Computed values

N_O + H near the interface of amorphous SiO<sub>2</sub> on amorphous InGaZnO<sub>4</sub>, 6.3 Å into the amorphous InGaZnO4 from interface 2 | HISS (remark: one site in one model; a metastable level in HSE06; the passivant doesn't stay bonded at the defect; includes a wider rearrangement of the stack; an unsure charge correction; the same calculation in HSE06 missed its lab check) | (+6/+5) charge transition level above the VBM of amorphous InGaZnO<sub>4</sub>: 2.46 eV | (+4/+3) charge transition level above the VBM of amorphous InGaZnO<sub>4</sub>: 2.27 eV | (+3/+2) charge transition level above the VBM of amorphous InGaZnO<sub>4</sub>: 2.43 eV